Calculations on substitutional beryllium on the germanium site (Be_Ge) in Hf5Ge3 (P63/mcm) (1/12 substitution) with r2SCAN+SOC (remark: doubtful: it includes the strain energy of another functional's geometry) yield a substitutional energy of 1.56 eV.
With r2SCAN, we obtain for Ag substituting for Cr in CrIr3 (Pm-3m) (1 in 8) a substitutional energy of 2.79 eV.
Calculations on substitutional germanium on the silicon site (Ge_Si) in CoTaSi (Pnma) (1/8 substitution) with MACE-MPA-0 (machine-learned potential) yield a substitutional energy of 0.96 eV.
With rev-vdW-DF2, we obtain for substitutional silver on the cadmium site (Ag_Cd) in CdPb3SSe3 (P1) (1/4 substitution) (remark: doubtful: it includes the strain energy of another functional's geometry) a substitutional energy of 1.38 eV.
Calculations on substitutional vanadium on the tantalum site (site 5 of 7) in WTa7C4 (Pm) (1/14 substitution) with PBEsol yield a substitutional energy of 0.39 eV.
With AM05, we obtain for Cu substituting for Ga in Sc3NiGa2Al3 (P31m) (1 in 6) (remark: doubtful: it includes the strain energy of another functional's geometry) a substitutional energy of 0.84 eV.
Calculations on Sb substituting for S (site 2 of 2) in SeS (P212121) (1 in 16) with r2SCAN-L (remark: doubtful: it includes the strain energy of another functional's geometry) yield a substitutional energy of 0.26 eV.
Calculations on substitutional platinum on the palladium site (Pt_Pd) (site 4 of 4) in Pd9Ti2Y (P4/mmm) (1/18 substitution) with PET-OMAD-S (machine-learned potential) yield a substitutional energy of -0.31 eV.
Calculations on In substituting for Au in Mg3Au (P63cm) (1 in 6) with PBEsol yield a substitutional energy of 1.35 eV.
With HSE06, we obtain for substitutional cadmium on the silver site (Cd_Ag) (11-fold site) in Al4Ag6Y (P-6m2) (1/18 substitution) a substitutional energy of 0.15 eV.
Calculations on substitutional arsenic on the germanium site (As_Ge) in Y4SiGeS2 (I-4m2) (1/4 substitution) with PBEsol yield a substitutional energy of -1.55 eV.
Calculations on substitutional gallium on the silicon site (Ga_Si) (site 3 of 5) in Ge2Si5C5 (P3m1) (1/20 substitution) with rMS-RPBEl (remark: doubtful: it includes the strain energy of another functional's geometry) yield a substitutional energy of -0.11 eV.
With PBEsol, we obtain for Zn substituting for Co (6-fold site) in NiCo2O4 (Imma) (1 in 8) (remark: doubtful) a substitutional energy of -0.23 eV.
Calculations on Ag substituting for Al (site 4 of 4) in Mo3Al8 (C2/m) (1 in 24) with r2SCAN yield a substitutional energy of 2.15 eV.
With PBEsol, we obtain for Na substituting for Pb (site 4 of 4) in Pb4Sn3Se2Te5 (Cm) (1 in 12) a substitutional energy of -0.59 eV.
Calculations on W substituting for Ca in cubic CaSiO3 perovskite (Pm-3m) (1 in 8) with mBEEF yield a substitutional energy of 12.29 eV.
With MACE-MPA-0 (machine-learned potential), we obtain for substitutional cobalt on the copper site (Co_Cu) (next to 3 Au, 5 In and 6 Ni) in In4Cu2AuNi5 (P3m1) (1/6 substitution) a substitutional energy of 0.48 eV.
With HSE06, we obtain for substitutional iron on the nickel site (Fe_Ni) in Sn4Ni2Co (R-3m) (1/8 substitution) (remark: doubtful) a substitutional energy of -2.03 eV.
With TM, we obtain for substitutional gold on the lithium site (Au_Li) in rhombohedral LN (R3c) (1/8 substitution) (remark: doubtful: it includes the strain energy of another functional's geometry) a substitutional energy of 5.50 eV.
With MACE-MPA-0 (machine-learned potential), we obtain for substitutional manganese on the vanadium site (Mn_V) in W2V (I4/mmm) (1/9 substitution) a substitutional energy of 0.43 eV.
Calculations on substitutional phosphorus on the oxygen site (P_O) (2-fold site) in copper(II) metasilicate (CuSiO3) (Pmma) (1/18 substitution) with rVV10 (remark: not the ground state) yield a substitutional energy of 5.14 eV.
Calculations on substitutional tantalum on the iron site (Ta_Fe) (12-fold site) in Al2Fe3Si3 (P-1) (1/12 substitution) with vdW-DF (remark: doubtful: it includes the strain energy of another functional's geometry) yield a substitutional energy of 2.45 eV.
Calculations on substitutional manganese on the germanium site (Mn_Ge) in A15 V3Ge (Pm-3n) (1/8 substitution) with MACE-MPA-0 (machine-learned potential) yield a substitutional energy of 0.62 eV.
Calculations on substitutional hafnium on the titanium site (Hf_Ti) in NiWTi2 (Fm-3m) (1/16 substitution) with HSE06 yield a substitutional energy of 0.41 eV.